rhombohedral C1 Hf2 Zn1 [#166], (11-20)-oriented surface, d_slab = 8.1 Å | SG4 (remark: doubtful: it includes the strain energy of another functional's geometry) | surface energy γ 2.5 J/m²
tetragonal Cs2 H4 Pd1 [#136] | hybrid DFT (HSE06) | a-axis length 6.211 angstrom | cell length c 9.037 angstrom | calculated density 3.585 g/cm³ | average nearest-neighbor distance ⟨d_NN⟩ 2.082 angstrom | closest atom–atom distance 1.648 angstrom
HfSn2S3Se3 [R3], sheet, 3 layers | r²SCAN+D3(BJ)-ATM (remark: doubtful) | ionisation energy 6.1 eV
zincblende CdSe, (110)-oriented surface, d_slab = 4.3 Å | DFT (r2SCAN) | average nearest-neighbor distance ⟨d_NN⟩ 2.580 angstrom | film thickness (nucleus to nucleus) 2.599 angstrom | closest atom–atom distance 2.580 angstrom
Ni7As2Te [I4/mmm], (100) surface, 3.8 Å film | DFT (r2SCAN) | workfunction 4.4 eV
triclinic Pt1 Se4 Te1 [#2] | optB88-vdW (remark: doubtful: it includes the strain energy of another functional's geometry) | formation energy per atom -0.1 eV per atom
Zr4TiIn3 [I4/mmm], (100) surface, 6.5 Å film | PET-OMAD-S (machine-learned potential) | surface energy γ 1.5 J/m²
rhombohedral Fe1 La2 Li1 O6 [#148], Fe-site Ge, 1 out of 4 | N12 (remark: not the ground state) | total magnetization of the cell 10 μB | maximum local spin moment 2.147 μB
Bi2 I2 S1 Se1, two-dimensional crystal | HISS | theoretical widest gap in the density of states around E_F 2.458 eV | theoretical E_gap (HOMO-LUMO) 2.458 eV
ZnInNO [Pca21], neutral O vacancy, 32-atom cell, from the pure elements | hybrid DFT (HSE06) (remark: doubtful: it includes the strain energy of another functional's geometry) | E_f 4.0 eV
tetragonal Cu8 Pt1 [#139], (001)-oriented surface, d_slab = 7.3 Å | DFT (r2SCAN) | surface energy γ 1.8 J/m²
monoclinic Nb2 Pt5 Rh5 [#12], (100)-oriented surface, d_slab = 10.4 Å | DFT (r2SCAN) | average nearest-neighbor distance ⟨d_NN⟩ 2.669 angstrom | film thickness (nucleus to nucleus) 10.12 angstrom | closest atom–atom distance 2.601 angstrom
hexagonal Al1 C2 Hf4 Sb1 [#187], Sb-site Sn, 1 out of 4 | MACE-MPA-0 (machine-learned potential) | substitution energy -0.1 eV
orthorhombic Te1 Zn1 [#59], (010)-oriented surface, d_slab = 6.6 Å | PBEsol+D3(BJ) | ionisation energy 5.3 eV [experiment: Te1 Zn1 (phase not stated): ionisation energy = 5.76 eV (photothreshold)]
hexagonal Co1 In2 Ti6 [#189], In-site Pb, 1 out of 6 | DFT (r2SCAN) | N(E) within ~0.4 eV of E_F 1.129 states/eV per atom
SrAg2GaSn [Imm2], (010) surface, 9.0 Å film | r²SCAN+SOC | workfunction 3.6 eV